K8Ag2Au2Bi3Sb [Cm]
functional: PET-OMat-S+D3(BJ) (machine-learned potential)
shear modulus (Hill average): 8.75 GPa
Young's modulus (Hill average): 22.77 GPa
highest zone-centre vibration of the computed cell: 173.5 cm⁻¹
energy of mixing from K4AgAuSb2 and K4AgAuBi2 in the C2/m structure: 0.797 meV/atom